Q: What does r2SCAN give for Si-site S at the symmetric tilt grain boundary with (114) boundary plane and [1-10] tilt axis in C11b WSi₂ (substituting on the most open Si site, one solute atom per 0.82 nm²) (remark: not checked against measurements)?
A: The E_seg relative to a substitutional site in bulk WSi₂ (negative if bound) is -1.49 eV.